Simulation summary

With LAK ΔSCF on r²SCAN geometries, we obtain for a Zn atom (neighbours O at 1.97, 2.00 and 2.09 Å; H at 1.67 Å; nearest metal Zn at 2.88 Å; 1.67 Å from the defect) at an O vacancy with one H 2.2 Å away (charge -1; as H on metal; the missing O was bonded to 1 In and 3 Zn; the metals nearest to the vacant site are Zn at 1.6 Å, In at 1.9 Å, Zn at 2.1 Å, Zn at 2.2 Å and Zn at 3.2 Å) in indium zinc oxide (amorphous, 1 In per 3 Zn) (remark: not checked against measurements; a learned potential made the glass; the structure isn't a minimum in HSE06; it may ionize in a larger cell; metals trap two of the electrons, and in HSE06 such forms are almost never as stable as charge +1; without the cell's charged background, about 0.2 eV higher per unit of positive charge) a core-level Zn 2p binding-energy shift (relative to its element's mean in the defect-free film) of 0.14 eV.

With HISS, we obtain for interstitial N near the interface of amorphous Al2O3 on amorphous InGa3Zn2O8 (0.7 Å into the amorphous InGa3Zn2O8 from interface 2, bonded to 1 In + 2 O at charge +3, bonded to 1 Ga + 1 O + 2 Zn at charge -1, Fermi level at the VBM of amorphous InGa3Zn2O8, against N2 molecules) (remark: one site in one model; includes a wider rearrangement of the stack; not converged with the cell's size; not checked against measurements) a formation energy (charge +3) of -4.81 eV.

With PBEsol ΔSCF on r²SCAN+rVV10 geometries, we obtain for a C atom (in C6H14O3V; bonded to H, O and 2 C; one of 2 alike) of the adsorbed product of the step N-H* + VO(OiPr)3 → N-VO(OiPr)2* + iPrOH on β-Si3N4(0001) surface with 6.0 NH2 and 6.0 NH groups per nm² (at a coverage of 0.67/nm²) (remark: not checked against measurements; the product may have lower forms) a core-level C 1s binding-energy shift (relative to C bonded to H, O and 2 C in gaseous VO(OiPr)3) of -1.27 eV.

Calculations on (EtCp)Al(CH$_{3}$CH(CH$_{2}$)CH$_{3}$)2 on Al/Ru-terminated RuAl(110) with rev-vdW-DF2 (remark: an adsorbate's ring lies on the surface, and has nearly left its metal; some starts fell apart, so it may be short-lived) yield a longest C-H bond length within the adsorbate of 1.16 Å and a longest C-C bond length within the adsorbate of 1.54 Å.

With PBEsol on r²SCAN geometries, we obtain for vacancy-assisted vanadium migration in NiAl (space group Pm-3m) (on the Ni sublattice, in a pair with one Ni vacancy) (remark: the same calculation in r2SCAN missed its lab check; an upper bound) an activation energy of diffusion at a fixed vacancy concentration of 2.62 eV.

With HSE06 on r²SCAN+rVV10 geometries, we obtain for the polar Pca2₁ phase of ZrO2 with 6.25 cat.% Sr and 12.5 cat.% Ta (σ = 0, one Zr26Ta4Sr2O64 SQS supercell, coherent polarization reversal with polar/spacer layer exchange) (remark: the band's highest image may be no saddle; another path to the same state is lower) a calculated band gap (at the transition state) of 5.33 eV.

Calculations on the Ta_C defect in 4H-SiC (4H, C(k) site, q = +3, off-center Ta (vacancy-interstitial-like), no phonon-carrier scattering, n_def = 1×10²⁰ cm⁻³, orientational average) with HSE06 (partly with r²SCAN force constants) + T-matrix and Boltzmann transport (remark: the same calculation in r2SCAN missed its lab check on dopants that give free carriers; the defect's scattering is probably a little low; from a small supercell, whose images affect the defect strongly) yield a lattice thermal conductivity at 300 K (with only the defect's force-constant change) of 177 W/(m K).

Calculations on the reaction Sc* + 3 F* + 2 SiBr4(g) → Sc vacancy + ScFBr2(g) + 2 SiFBr3(g) at a top Sc atom (originally bonded to 6 F) on ScF3(100) (6-fold coordinated site) (1.62 nm^2 surface supercell) with HSE06-D3(BJ)//r²SCAN+rVV10 (remark: r2SCAN+rVV10 missed its lab check on which materials etch; includes a rearrangement of the surface; the vacancy's form may be peculiar to r2SCAN+rVV10) yield an overall reaction energy per atom removed of 4.31 eV.

Calculations on a Ga atom (neighbours O at 1.91, 1.94, 2.01 and 2.11 Å; H at 1.60 Å; nearest metal Ga at 3.11 Å; 1.6 Å from the defect) at interstitial H (charge -1; as H on metal; nearest metals Ga at 1.6 Å, Ga at 2.9 Å, In at 2.9 Å, In at 3.0 Å and Ga at 3.2 Å) in amorphous In-Ga oxide (In:Ga = 3:1) with LAK ΔSCF on r²SCAN geometries (remark: not checked against measurements; a learned potential made the glass; usually not the lowest form at this charge; without the cell's charged background, about 0.2 eV higher per unit of positive charge) yield a core-level Ga 2p binding-energy shift (relative to its element's mean in the defect-free film) of -0.56 eV.

Calculations on the Ti_i defect in romarchite (SnO) with DD-RSH-CAM (remark: an unsure finite-size correction; a lower state may be missing; unreliable, as a larger cell changes the relaxation energy greatly; this method missed its lab check on levels) yield a relaxation energy (hole capture at charge +1) of 0.40 eV.

Calculations on vacancy-assisted Mn migration in ZrSi2 (space group Cmcm) (on Zr's site, paired with a Zr vacancy, axes c < a < b) with DFT-r2SCAN (remark: this method missed its lab check) yield an activation energy of diffusion at a fixed vacancy concentration of 3.91 eV.

Calculations on the reaction Rh(Me-amd)(CO)* → Rh(Me-amd)* + CO* on Si-terminated MnP-type RhSi(011) (axes b < a < c) precovered with 15.2 Si per nm² (1.58 nm² cell, Me-amd: N,N'-dimethylacetamidinate) with harmonic transition-state theory on optB88-vdW//rev-vdW-DF2 (remark: the same calculation in rev-vdW-DF2 missed its lab check on clean surfaces' barriers; the surface itself rearranges; an adsorbed state may be short-lived; the barrier may be far too high, as the path may not begin at the reactant's lowest pose) yield a log10 of the forward rate constant in s⁻¹ (200 °C) of 4.2, a log10 of the forward rate constant in s⁻¹ (300 °C) of 5.8 and a log10 of the forward rate constant in s⁻¹ (400 °C) of 6.9.

Calculations on an Al atom (bonded to 3 N at 1.87 to 1.89 Å and 1 S at 2.24 Å; bonded to the added S; 1.7 Å into the Al0.25Ga0.75N from the interface at the N face (000-1) of Al0.25Ga0.75N) at an N dangling bond (backed by two Ga and one Al) with S in place of the N (charge 0; 0.6 Å into the Al0.25Ga0.75N from the interface at the N face (000-1) of Al0.25Ga0.75N) in a stack of Al2O3 film on the Al0.25Ga0.75N(0001) substrate with HSE06 ΔSCF (remark: atoms' shifts narrowly missed their lab check; one small model of the interface; the glass has partly ordered; the frozen core made Al's shifts 12% off in test molecules) yield a core-level Al 2p binding-energy shift (relative to the same atom without the defect) of 0.04 eV.

Calculations on Pd-doped stepped Ir(211) (one substitutional dopant in the top plane) with rev-vdW-DF2 (remark: this method missed its lab check on pure metals) yield a substitution energy (Pd taken from solid Pd, Ir returned to solid Ir) of -0.64 eV and a segregation energy (from the like site 4.6 Å deep, negative if this site is favored) of -1.07 eV.

Calculations on the B_In defect in bixbyite In2O3 (C2-symmetric In site, q = +3, 1 unpaired electron(s), off-centre B, no free-carrier scattering, 1×10²⁰ cm⁻³) with HSE06 (partly with r²SCAN force constants) + T-matrix and Boltzmann transport (remark: the same calculation in r2SCAN missed its lab check on dopants that give free carriers; the defect's scattering is probably a little low; leaves out scattering by the defect's spin or reorientation) yield a lattice thermal conductivity at 200 K of 13.8 W/(m K), a lattice thermal conductivity at 400 K of 7.31 W/(m K) and a lattice thermal conductivity at 600 K of 5.28 W/(m K).

Calculations on cleavage fracture on (10-11) planes in Re (space group P63/mmc) (split where the atomic layer spacing is 1.75 Å) with DFT-r2SCAN (remark: in r2SCAN the structure is unstable, or nearly so, even before it's strained) yield a rigid separation energy (at a rigid opening of 1.05 Å) of 4.137 J/m², a rigid separation energy (at a rigid opening of 1.4 Å) of 5.294 J/m², a rigid separation energy (at a rigid opening of 1.9 Å) of 6.351 J/m², a rigid separation energy (at a rigid opening of 2.6 Å) of 7.034 J/m², a rigid separation energy (at a rigid opening of 3.6 Å) of 7.325 J/m² and a rigid separation energy (rigidly separated, far apart) of 7.405 J/m².